Calculated properties

ScKO$_2$(10$\bar{1}$4) surface (R$\bar{3}$m, #166), O termination above KSc by DFT-r2SCAN → energy of filled surface states above the top of the valence band 0.16 eV, mean tensile surface stress (τ$_{11}$ + τ$_{22}$)/2 1.4 N/m
SiO$_2$(110) surface (I$\bar{4}$3m, #217), a half-occupied layer of O termination above 2 Si by DFT-r2SCAN → energy of filled surface states above the top of the valence band 3.35 eV, unoccupied surface-state depth (E$_c$ − E$_{ss}$) 0.75 eV, mean tensile surface stress (τ$_{11}$ + τ$_{22}$)/2 0.1 N/m
ZrGeO4 (I41/a), (101) surface, ending in O over Ge, O and O by DFT-r2SCAN → energy of filled surface states above the top of the valence band 0.78 eV, mean tensile surface stress (τ$_{11}$ + τ$_{22}$)/2 -1.0 N/m
AuGdBaSe$_3$(011) surface (Cmcm, #63), Au termination above Se by r2SCAN+rVV10 → energy of filled surface states above the top of the valence band 0.47 eV, mean tensile surface stress (τ$_{11}$ + τ$_{22}$)/2 0.7 N/m